Computed values

HSE06 gives Sr<sub>2</sub>NiGe in #160 an average DOS within approximately ±0.2 eV of the Fermi level of 0.594 states/eV per atom and an average v<sub>F</sub> of 3.616 10⁵ m/s.
optB88-vdW predicts that CrCu<sub>5</sub> in #65 (remark: not the ground state) has an average DOS within approximately ±0.2 eV of the Fermi level of 0.466 states/eV per atom, a spin polarization around the Fermi energy of -0.62 % and a largest on-site spin moment of 3.270 Bohr magnetons.
PBEsol+SOC predicts that CaCu<sub>2</sub>InS<sub>4</sub> in #121 has an average DOS within approximately ±0.2 eV of the Fermi level of 0.319 states/eV per atom.
HSE06 gives CaCu<sub>4</sub>P<sub>2</sub> in #166 ((0001) biaxial strain, ε = -0.5%) an average DOS within approximately ±0.2 eV of the Fermi level of 0.113 states/eV per atom, an elastic strain energy of 0.604 meV/atom and an average in-plane normal stress (+ tensile, − compressive) of -1.264 GPa.
HSE06 predicts that YZnP in #187 (in the YCuP lattice) has an average DOS within approximately ±0.2 eV of the Fermi level of 0.106 states/eV per atom.
r2SCAN gives Zr<sub>2</sub>NbTiSi<sub>4</sub> in #6 an average DOS within approximately ±0.2 eV of the Fermi level of 0.419 states/eV per atom.
HSE06+D3(BJ) gives Na2Ga2S3Se in P3m1 (at 3 GPa) an average DOS within approximately ±0.2 eV of the Fermi level of 0.347 states/eV per atom.
WC gives Sc2SbBi in P63/mmc an average DOS within approximately ±0.2 eV of the Fermi level of 0.235 states/eV per atom.
rev-vdW-DF2 predicts that Nb2Al in I4/mcm has an average DOS within approximately ±0.2 eV of the Fermi level of 0.694 states/eV per atom.
r2SCAN gives ZrTa2C in P63/mmc (on the lattice of ZrW2C) an average DOS within approximately ±0.2 eV of the Fermi level of 0.775 states/eV per atom.
PBEsol predicts that MgCu<sub>3</sub>B in #221 has an average DOS within approximately ±0.2 eV of the Fermi level of 0.322 states/eV per atom, a direction-averaged Drude plasma frequency of 5.276 eV and a direction-averaged ρλ of 12.48 10⁻¹⁶ Ω m².
HSE06 gives Eu<sub>2</sub>Fe<sub>4</sub>AsP<sub>3</sub> in #38 (in the Eu<sub>2</sub>Pd<sub>4</sub>AsP<sub>3</sub> lattice) (remark: doubtful: the cells may be in different spin or electronic states, so their differences needn't come from the stated change) an average DOS within approximately ±0.2 eV of the Fermi level of 0.128 states/eV per atom and a spin polarization around the Fermi energy of -4.60 %.
MS-PBEl predicts that Sc<sub>3</sub>Ir<sub>2</sub>Ag in #123 (remark: doubtful) has an average DOS within approximately ±0.2 eV of the Fermi level of 0.381 states/eV per atom.
PBEsol gives Rh3Ag2Sb in P-3m1 an average DOS within approximately ±0.2 eV of the Fermi level of 0.880 states/eV per atom, an arithmetic mean of the Voigt and Reuss shear moduli of 51.65 GPa, an isotropic Young's modulus in the Voigt–Reuss–Hill (VRH) scheme of 142.0 GPa, a c<sub>11</sub> of 298.9 GPa, a c<sub>12</sub> of 154.4 GPa and a c<sub>13</sub> of 115.3 GPa.
PBEsol gives CaAgCu in #129 an average DOS within approximately ±0.2 eV of the Fermi level of 0.476 states/eV per atom, a direction-averaged Drude plasma frequency of 4.538 eV, an in-plane Drude plasma frequency of 5.087 eV, a Drude plasma energy ħω_p along the c axis of 3.167 eV, a direction-averaged ρλ of 16.99 10⁻¹⁶ Ω m² and an in-plane ρλ product of 13.72 10⁻¹⁶ Ω m².
HSE06 gives LaHg<sub>3</sub>Al in #107 ((001) biaxial strain, ε = +0.5%) an average DOS within approximately ±0.2 eV of the Fermi level of 0.337 states/eV per atom.